Calculated properties

[PBEsol on HSE06 geometries] wurtzite GaN (space group P63mc, No. 186), Be_Ga-V_Ga associate, charge -1, spin 3/2, about C1 symmetry, nucleus: Ga with 4 N at 1.92 to 1.95 Å, 5.23 Å from the atom with the most spin (remark: the isotropic part lacks core polarization): isotropic ⁶⁹Ga hyperfine coupling a = -27.1 MHz, axial ⁶⁹Ga hyperfine coupling b (A∥ = a + 2b) = 0.52 MHz